{"compound": "SiO₂(101) (α-cristobalite, 4.9 single silanols/nm²)", "system": "band of the O-H stretch of OH bonded to Hf (the higher in wavenumber of 2 such; one mode per cell) at the reacting site after the step Hf-O-H* + SiH(NMe2)3 → Hf-O-SiH(NMe2)2* + HNMe2 (earlier: HfCl4 binds at O-H and loses Cl as HCl, then H2O replaces the grafted group's Cl with OH, releasing HCl (three times)), simulation cell of 1.6 nm²", "method": "r2SCAN+rVV10", "remark": "not checked against measurements; the product may have lower forms", "infrared intensity (per cell, field normal to the surface) [km/mol]": 8.7}